Simulation summary

At the harmonic transition-state theory on optB88-vdW//rev-vdW-DF2 level, *CH₃CH₂CH → *CH₃CH₂C + *H over Ru(0001) (remark: the same calculation in rev-vdW-DF2 missed its lab check on barriers) shows a log10 of the forward rate constant in s⁻¹ at 200 °C of 13.0, a log10 of the forward rate constant in s⁻¹ at 300 °C of 13.1, a log10 of the forward rate constant in s⁻¹ at 400 °C of 13.1 and a base-10 logarithm of the per-site reverse rate constant in s⁻¹ at 300 °C and unit coverages of 6.4. According to harmonic transition-state theory on RPBE//rev-vdW-DF2, the reaction O2* → 2 O* on Ni/Si-terminated NiSi(010) (axes b < a < c) (remark: it probably has a faster way to split; no saddle was found on the path) has a log10 of the forward rate constant in s⁻¹ at 200 °C of 13.0, a log10 of the forward rate constant in s⁻¹ at 300 °C of 13.1, a log10 of the forward rate constant in s⁻¹ at 400 °C of 13.1, a base-10 logarithm of the per-site reverse rate constant in s⁻¹ at 300 °C and unit coverages of -20.8 and a reactive sticking coefficient at 300 °C (log10) of 0.0.